We ran r2SCAN on the silver zirconium fluoride AgZr$_2$F$_{11}$ (No. 72) and found that its nearest neighbours (Ag–F) is 1.92 Å and its nearest neighbours (Zr–F) is 1.92 Å. When BaCoRuO6 (P312) is calculated with r2SCAN+U, the nearest neighbours (Co–O) is 1.87 Å, the nearest neighbours (Ru–O) is 1.88 Å and the nearest neighbours (Ba–O) is 2.67 Å. We ran r2SCAN on the lithium copper fluoride Li$_5$CuF$_8$ (No. 166) and found that its nearest neighbours (Li–F) is 1.81 Å and its nearest neighbours (Cu–F) is 1.89 Å. When K3Al2(PO4)3 (Pna21) is calculated with r2SCAN, the nearest neighbours (P–O) is 1.49 Å, the nearest neighbours (Al–O) is 1.73 Å and the nearest neighbours (K–O) is 2.63 Å. When SrCo5As3 (Cmcm) is calculated with r2SCAN, the nearest neighbours (Co–As) is 2.29 Å, the nearest neighbours (Co–Co) is 2.39 Å and the nearest neighbours (Sr–As) is 3.13 Å. When the thallium lead telluride Tl$_4$PbTe$_3$ (No. 140) is calculated with r2SCAN+rVV10, the nearest neighbours (Tl–Te) is 3.18 Å and the nearest neighbours (Pb–Te) is 3.28 Å. When SrPdAu2Ge (Imm2) is calculated with r2SCAN, the nearest neighbours (Pd–Ge) is 2.48 Å, the nearest neighbours (Au–Ge) is 2.52 Å and the nearest neighbours (Sr–Au) is 3.25 Å. We ran r2SCAN on the lithium samarium holmium selenide Li$_4$Sm$_3$HoSe$_8$ (No. 166) and found that its nearest neighbours (Li–Se) is 2.85 Å, its nearest neighbours (Ho–Se) is 2.86 Å and its nearest neighbours (Sm–Se) is 2.90 Å. When the scandium zirconium copper telluride Sc$_3$Zr$_3$CuTe$_2$ (No. 189) is calculated with r2SCAN, the nearest neighbours (Zr–Cu) is 2.65 Å, the nearest neighbours (Zr–Te) is 3.02 Å and the nearest neighbours (Sc–Te) is 3.04 Å. We ran r2SCAN on the zirconium oxide Zr$_2$O (No. 136) and found that its nearest neighbours (Zr–O) is 2.21 Å. We ran r2SCAN on intermetallic NiPd$_6$Al (No. 65) and found that its nearest neighbours (Pd–Al) is 2.51 Å and its nearest neighbours (Ni–Pd) is 2.57 Å. We ran r2SCAN+rVV10 on ZrPoO (No. 129) and found that its nearest neighbours (Zr–O) is 2.19 Å and its nearest neighbours (Zr–Po) is 3.16 Å. We ran r2SCAN+rVV10 on the francium lithium hafnium telluride Fr$_2$Li$_2$HfTe$_4$ (No. 21) and found that its nearest neighbours (Hf–Te) is 2.72 Å, its nearest neighbours (Li–Te) is 2.81 Å and its nearest neighbours (Fr–Te) is 4.00 Å. When the lanthanum rhodium tin antimonide La$_2$Rh$_4$SnSb$_3$ (No. 115) is calculated with r2SCAN, the nearest neighbours (Rh–Sb) is 2.58 Å, the nearest neighbours (Rh–Sn) is 2.63 Å and the nearest neighbours (La–Sb) is 3.43 Å. We ran r2SCAN on the copper manganese iron telluride CuMnFeTe$_4$ (No. 91) and found that its nearest neighbours (Cu–Te) is 2.54 Å, its nearest neighbours (Fe–Te) is 2.69 Å and its nearest neighbours (Mn–Te) is 2.75 Å. When the potassium plutonium bromide KPu$_2$Br$_8$ (No. 2) is calculated with r2SCAN+U, the nearest neighbours (Pu–Br) is 2.73 Å and the nearest neighbours (K–Br) is 3.27 Å. When intermetallic FeNiAl$_2$ (No. 225) is calculated with r2SCAN, the nearest neighbours (Fe–Al) is 2.49 Å and the nearest neighbours (Ni–Al) is 2.49 Å. When the yttrium scandium hafnium nitride YScHf$_2$N$_4$ (No. 74) is calculated with r2SCAN, the nearest neighbours (Hf–N) is 2.23 Å, the nearest neighbours (Sc–N) is 2.33 Å and the nearest neighbours (Y–N) is 2.37 Å. We ran r2SCAN+rVV10 on the calcium lanthanum antimonide CaLa$_2$Sb$_2$ (No. 127) and found that its nearest neighbours (La–Sb) is 3.23 Å and its nearest neighbours (Ca–Sb) is 3.24 Å. When the gold antimonide Au$_7$Sb$_3$ (No. 71) is calculated with r2SCAN, the nearest neighbours (Au–Sb) is 2.76 Å and the nearest neighbours (Au–Au) is 2.78 Å. We ran r2SCAN+rVV10 on CsNpSeS (No. 164) and found that its nearest neighbours (Np–S) is 2.86 Å, its nearest neighbours (Np–Se) is 2.94 Å and its nearest neighbours (Cs–S) is 3.51 Å. When intermetallic Hf$_2$CrAl$_3$ (No. 166) is calculated with r2SCAN, the nearest neighbours (Cr–Al) is 2.61 Å and the nearest neighbours (Hf–Al) is 3.02 Å. When intermetallic Hf4IrBi2 (I4/mcm, no. 140) is calculated with r2SCAN, the nearest neighbours (Ir–Ir) is 2.66 Å, the nearest neighbours (Hf–Ir) is 2.76 Å and the nearest neighbours (Hf–Bi) is 3.05 Å. When intermetallic La$_2$Y$_3$Ag$_3$ (No. 71) is calculated with r2SCAN, the nearest neighbours (Y–Ag) is 3.04 Å and the nearest neighbours (La–Ag) is 3.26 Å. We ran r2SCAN on intermetallic La$_2$Pd (No. 62) and found that its nearest neighbours (La–Pd) is 2.85 Å. We ran r2SCAN+rVV10 on the sodium silver manganese telluride NaAgMnTe$_3$ (No. 11) and found that its nearest neighbours (Ag–Te) is 2.76 Å, its nearest neighbours (Mn–Te) is 2.77 Å and its nearest neighbours (Na–Te) is 3.29 Å. When intermetallic Nb$_2$MoCu (No. 123) is calculated with r2SCAN, the nearest neighbours (Nb–Cu) is 2.74 Å and the nearest neighbours (Nb–Mo) is 2.75 Å. When intermetallic Sc$_4$Pt$_3$Zn (No. 166) is calculated with r2SCAN, the nearest neighbours (Sc–Pt) is 2.79 Å and the nearest neighbours (Sc–Zn) is 2.87 Å. When La2AgSe (Cmcm) is calculated with r2SCAN+rVV10, the nearest neighbours (Ag–Ag) is 2.94 Å and the nearest neighbours (La–Se) is 3.01 Å. When C$_{26}$H$_{46}$Si$_2$ (No. 2) is calculated with r2SCAN+rVV10, the nearest neighbours (C–H) is 1.09 Å, the nearest neighbours (C–C) is 1.22 Å and the nearest neighbours (Si–C) is 1.83 Å. When Cu$_6$GaO$_8$Br (No. 225) is calculated with r2SCAN, the nearest neighbours (Cu–O) is 1.89 Å, the nearest neighbours (Ga–O) is 2.16 Å and the nearest neighbours (Cu–Br) is 3.18 Å. When Zr6NiPb2 (P-62m) is calculated with r2SCAN, the nearest neighbours (Zr–Ni) is 2.62 Å and the nearest neighbours (Zr–Pb) is 3.05 Å.